Calculated properties

reaction MoCp2Cl2* + O* → Mo(cyclo[CCHCHCHCH])CpCl2* + OH* on Mo(110) by harmonic transition-state theory on RPBE//rev-vdW-DF2 (remark: the path may rise further; the barrier may be far too high, as the path may not begin at the reactant's lowest pose; only an estimate, as no saddle converged; further bonds break past the saddle) → log10 of the forward rate coefficient in s⁻¹ per surface site at 200 °C, for unit coverages of the reactants 7.1, log10 of the forward rate coefficient in s⁻¹ per surface site at 300 °C, for unit coverages of the reactants 8.0, log10 of the forward rate coefficient in s⁻¹ per surface site at 400 °C, for unit coverages of the reactants 8.7, log10 kb (s⁻¹ per site, unit coverages) at 300 °C -9.1
elementary step CH3C(CH)O* + * → CH3C(C)O* + H* on Ru(10-15) by harmonic transition-state theory on r2SCAN+rVV10//rev-vdW-DF2 (remark: the same calculation in rev-vdW-DF2 missed its lab check on barriers) → 200 °C forward rate constant, log10(k/s⁻¹) 13.0, 300 °C forward rate constant, log10(k/s⁻¹) 13.1, 400 °C forward rate constant, log10(k/s⁻¹) 13.1, log10 kb (s⁻¹ per site, unit coverages) at 300 °C 3.9
the reaction CCHCHCHCCH2CH2CHO* → CCHCHCHCCH2CH2CO* + H* on Rh(111) by harmonic transition-state theory on rev-vdW-DF2 (remark: this method missed its lab check on barriers) → 200 °C forward rate constant, log10(k/s⁻¹) 13.0, 300 °C forward rate constant, log10(k/s⁻¹) 13.1, 400 °C forward rate constant, log10(k/s⁻¹) 13.1, log10 kb (s⁻¹ per site, unit coverages) at 300 °C 6.0
cyclo[CH2CH2CHCHCH]* → CpH* + H* on Ir(111) by harmonic transition-state theory on optB88-vdW//rev-vdW-DF2 (remark: the same calculation in rev-vdW-DF2 missed its lab check on barriers) → 200 °C forward rate constant, log10(k/s⁻¹) 8.8, 300 °C forward rate constant, log10(k/s⁻¹) 9.5, 400 °C forward rate constant, log10(k/s⁻¹) 10.1, log10 kb (s⁻¹ per site, unit coverages) at 300 °C 5.2